rVV10 predicts that an isolated sheet of NaAlP₂Se₆ (space group C2, #5) (number of layers: 2) has a conduction band minimum below the vacuum level of 4.36 eV.